Within DFT (r2SCAN), ErNi10Si2 in P4/nmm is found to have a real part of the relative permittivity at 633 nm of -5.5 and an optical dielectric constant (imaginary part, 633 nm) of 23.
Within DFT (r2SCAN), ZrCuIn2 in P4/mmm is found to have a real part of the relative permittivity at 633 nm of 12 and an optical dielectric constant (imaginary part, 633 nm) of 16.
TiMnCo2 in P4/mmm was studied in DFT (r2SCAN), where its real part of the relative permittivity at 633 nm equals 23 and its optical dielectric constant (imaginary part, 633 nm) equals 26.
Within DFT (r2SCAN), HfZrSb in P4/nmm is found to have a real part of the relative permittivity at 633 nm of 3.3 and an optical dielectric constant (imaginary part, 633 nm) of 21.
Sc3RhGa5 in P-62m was studied in DFT (r2SCAN), where its real part of the relative permittivity at 633 nm equals 11 and its optical dielectric constant (imaginary part, 633 nm) equals 23.
RuZnP in Pnma was studied in DFT (r2SCAN), where its real part of the relative permittivity at 633 nm equals 9.5 and its optical dielectric constant (imaginary part, 633 nm) equals 16.
Within DFT (r2SCAN), thulium nickel borocarbide (TmNi2B2C) in I4/mmm is found to have a real part of the relative permittivity at 633 nm of 1.3 and an optical dielectric constant (imaginary part, 633 nm) of 18.
Within DFT (r2SCAN), Ca3Pt4Al4 in I-43m is found to have a real part of the relative permittivity at 633 nm of -11 and an optical dielectric constant (imaginary part, 633 nm) of 20.
HfCu2Zn10 in Fmmm was studied in DFT (r2SCAN), where its real part of the relative permittivity at 633 nm equals -3.0 and its optical dielectric constant (imaginary part, 633 nm) equals 19.
BiIr4S8 in C2/m was studied in DFT (r2SCAN), where its real part of the relative permittivity at 633 nm equals 19 and its optical dielectric constant (imaginary part, 633 nm) equals 11.
SrIn4 in I4/mmm was studied in DFT (r2SCAN), where its real part of the relative permittivity at 633 nm equals -0.24 and its optical dielectric constant (imaginary part, 633 nm) equals 28.
Within DFT (r2SCAN), La2Pd3Ga4Ge in P-4m2 is found to have a real part of the relative permittivity at 633 nm of -6.2 and an optical dielectric constant (imaginary part, 633 nm) of 17.